r2SCAN predicts that MnPtPaO6 [C2/c] has a Pa 5f PDOS per atom integrated over occupied states of 1.6, an occupied Pa 5f band center relative to the valence band maximum of -2.80 eV, an O 2p PDOS per atom integrated over occupied states of 4.7 and an occupied O 2p band center relative to the valence band maximum of -3.76 eV.
r2SCAN predicts that RbZr2(AsO4)3 [R-3c] has an As 4p PDOS per atom integrated over occupied states of 1.1, an occupied As 4p band center relative to the valence band maximum of -4.50 eV, an O 2p PDOS per atom integrated over occupied states of 5.0 and an occupied O 2p band center relative to the valence band maximum of -2.06 eV.
r2SCAN gives KFePd3O8 [Cm] a K 3p PDOS per atom integrated over occupied states of 6.0, an occupied K 3p band center relative to the valence band maximum of -12.97 eV, a Fe 3d PDOS per atom integrated over occupied states of 5.7, an occupied Fe 3d band center relative to the valence band maximum of -4.34 eV, a Pd 4d PDOS per atom integrated over occupied states of 7.9 and an occupied Pd 4d band center relative to the valence band maximum of -4.43 eV.
r²SCAN+rVV10 gives BaGd2Cl8 [C2/m] a Ba 5p PDOS per atom integrated over occupied states of 6.0, an occupied Ba 5p band center relative to the valence band maximum of -11.21 eV, a Gd 5d PDOS per atom integrated over occupied states of 1.6, a Gd 4f PDOS per atom integrated over occupied states of 7.1, an occupied Gd 4f band center relative to the valence band maximum of -3.77 eV and a Cl 3p PDOS per atom integrated over occupied states of 5.5.
r2SCAN gives BaGa2Sn3 [P6/mmm] a Ba 5p PDOS per atom integrated over occupied states of 6.0, a DOS-weighted average of E − E_F over occupied Ba 5p states of -14.56 eV, a Ga 4s PDOS per atom integrated over occupied states of 1.5, a DOS-weighted average of E − E_F over occupied Ga 4s states of -5.44 eV, a Ga 4p PDOS per atom integrated over occupied states of 2.0 and a DOS-weighted average of E − E_F over occupied Ga 4p states of -3.75 eV.
r2SCAN gives Y2Pd4GeSi3 [P-4m2] a Ge 4p PDOS per atom integrated over occupied states of 2.9, a DOS-weighted average of E − E_F over occupied Ge 4p states of -3.89 eV, a Si 3p PDOS per atom integrated over occupied states of 2.9 and a DOS-weighted average of E − E_F over occupied Si 3p states of -3.56 eV.
r²SCAN+rVV10 predicts that La2MgSb2 [P4/mbm] has a Sb 5p PDOS per atom integrated over occupied states of 3.8 and a DOS-weighted average of E − E_F over occupied Sb 5p states of -2.61 eV.
r²SCAN+rVV10 gives C8H20Br2N2 [P21/c] a Br 4p PDOS per atom integrated over occupied states of 5.7 and an occupied Br 4p band center relative to the valence band maximum of -0.35 eV.